## W3Mo on amorphous HfO2
r²SCAN results
remark: a learned potential made the glass; this method failed a lab check: effective work function on HfO₂
effective work function (EWF): 3.823 eV

## crystalline TcW in contact with a-HfSiO4, interfacial oxygen 4.5 nm⁻²
r²SCAN results
remark: a learned potential made the glass; this method failed its lab check
effective work function (EWF): 4.923 eV